When the (010) face of monoclinic Ta$_{3}$LiO$_{8}$ (space group C2/c, no. 15) (terminated by 2 O, with 2 O and 2 Ta beneath, from the bulk band edges) is calculated with HSE06, the ionization energy is 10.28 eV.
When triclinic Zr$_{3}$Lu$_{4}$O$_{12}$ (space group P1, no. 1) is calculated with r2SCAN with HSE06 band edges, the p-type pinning energy E$_{pin}$(p) − E$_{VBM}$ is 2.13 eV and the E$_{C}$ − E$_{F}$ at the n-type dopability limit is 1.13 eV.
We ran r2SCAN with HSE06 band edges on V$_\text{Te}$ in monoclinic In$_{2}$Cu$_{2}$TeS$_{3}$ (space group C2, no. 5) (optimal growth conditions for forming the defect) and found that its formation energy in the +2 charge state with the Fermi level at the valence band maximum is 0.98 eV, its formation energy in the +1 charge state with the Fermi level at the valence band maximum is 1.85 eV, its formation energy in the 0 charge state with the Fermi level at the valence band maximum is 1.01 eV, its formation energy in the -1 charge state with the Fermi level at the valence band maximum is 2.41 eV and its formation energy in the -2 charge state with the Fermi level at the valence band maximum is 3.94 eV.
We ran r2SCAN with HSE06 band edges on interstitial Zr in La2Zr2O7 (space group C2/m) (in the growth that favours it most) (remark: further charges may be stable) and found that its formation energy in the +4 charge state with the Fermi level at the valence band maximum is -12.73 eV, its formation energy in the +3 charge state with the Fermi level at the valence band maximum is -9.56 eV, its formation energy in the +2 charge state with the Fermi level at the valence band maximum is -5.72 eV, its formation energy in the +1 charge state with the Fermi level at the valence band maximum is -1.44 eV, its formation energy in the 0 charge state with the Fermi level at the valence band maximum is 3.33 eV and its formation energy in the -1 charge state with the Fermi level at the valence band maximum is 8.59 eV.
We ran r2SCAN with HSE06 band edges on N$_\text{O}$ in tetragonal ScGeSbO$_{6}$ (space group P4$_{2}$nm, no. 102) (4c site at fractional coordinates (0.18, 0.18, 0.49), growth optimized for forming this defect) and found that its formation energy (E$_{F}$ = E$_{g}$/2) is 3.67 eV.
We ran r2SCAN+rVV10 on the (010) face of orthorhombic In$_{2}$Sr$_{5}$P$_{6}$ (space group Pbam, no. 55) (terminated by a half layer of Sr, with Sr and P beneath) and found that its surface energy σ is 1.00 J/m².
When the (111) face of cubic ZnPtSc$_{2}$ (space group Fm$\bar{3}$m, no. 225) (Sc-terminated, with Pt beneath) is calculated with r2SCAN, the WF is 2.71 eV.
We ran r2SCAN on the (001) face of tetragonal ZnPd$_{3}$Sc$_{4}$ (space group P4/mmm, no. 123) (Sc-terminated, with Pd, Sc, Pd, Sc and Zn beneath) and found that its WF is 3.56 eV.
We ran HSE06 on F$_\text{i}$ in monoclinic barium tetrafluoroborate (Ba(BF$_{4}$)$_{2}$) (space group C2/m, no. 12) and found that its (0/+) CTL above the VBM is 1.70 eV, its (0/+) CTL below the CBM is 8.93 eV, its (−/0) CTL above the VBM is 3.04 eV and its (−/0) CTL below the CBM is 7.59 eV.
We ran r2SCAN+rVV10 with HSE06 band edges on Na3SiSe4 (space group P21/c) and found that its p-type pinning energy E$_{pin}$(p) − E$_{VBM}$ is 0.72 eV.
When the (100) face of orthorhombic PbMgCa (space group Pnma, no. 62) (Ca-terminated, with Mg beneath) is calculated with r2SCAN, the half the trace of the surface stress tensor (tensile positive) is 0.2 N/m.
When B$_\text{Ge}$ in tetragonal Ga$_{4}$GeSb$_{2}$Te (space group I$\bar{4}$2m, no. 121) is calculated with r2SCAN+rVV10 with HSE06 band edges, the (−/0) CTL above the VBM is 0.01 eV and the (−/0) CTL below the CBM is 0.90 eV.
When neutral V$_\text{N}$ in hexagonal W$_{5}$N$_{6}$ (space group P6$_{3}$/mcm, no. 193) (nitrogen-rich environment) is calculated with r2SCAN, the unrelaxed defect formation energy is 3.25 eV and the variation of the total magnetic moment is 0.0 Bohr magnetons.
We ran r2SCAN on the (001) face of σ-AlNb$_{2}$ (terminated by a half layer of Nb, with Nb$_{6}$Al$_{5}$ beneath) and found that its outward relaxation of surface Nb atoms relative to the slab center is -0.16 Å.
We ran r2SCAN+rVV10 with HSE06 band edges on Cr$_\text{In}$ in tetragonal InAgGeTe$_{4}$ (space group I$\bar{4}$, no. 82) and found that its E$_{ZPL}$ (hole capture, initial charge -1) is 0.70 eV, its reorganization energy for hole capture by the q = -1 defect is 0.11 eV, its mean phonon energy E$_{ph}$ for capture of a hole by the -1 charge state is 14 meV, its Huang–Rhys factor S (lower bound, hole capture, q = -1) is 7.7, its classical activation barrier to radiationless hole capture at a centre of charge -1 is 0.81 eV and its vertical emission energy for radiative hole capture by the -1 state is 0.59 eV.
When Si vacancy in MgBeSi2P4 (space group I-4) (site 2d at 0 0.5 0.75) is calculated with r2SCAN with HSE06 band edges, the (+/2+) CTL above the VBM is 0.50 eV, the (+/2+) CTL below the CBM is 1.47 eV, the (0/+) CTL above the VBM is 0.67 eV and the (0/+) CTL below the CBM is 1.31 eV.